{"formula": "Bi7Ta3O18", "sg": "P1", "xc": "DFT (r2SCAN)", "remark": "signs depend on the cell's orientation", "Pockels coefficient (r33) [pm/V]": 3.73, "Pockels coefficient (r42) [pm/V]": 3.39, "Pockels coefficient (r12) [pm/V]": 3.27, "Pockels coefficient (r11) [pm/V]": 2.97, "Pockels coefficient (r62) [pm/V]": -1.87, "Pockels coefficient (r61) [pm/V]": 1.60}
{"formula": "Bi2Ba3TeO9", "sg": "#165", "case": "conduction electrons", "xc": "HSE06 + SOC", "Seebeck coefficient at 900 K (doping 1e+18 per cm³) [μV/K]": -558, "Seebeck coefficient at 900 K (doping 1e+19 per cm³) [μV/K]": -361, "Seebeck coefficient at 900 K (doping 1e+20 per cm³) [μV/K]": -177, "Seebeck coefficient at 900 K (doping 1e+21 per cm³) [μV/K]": -61}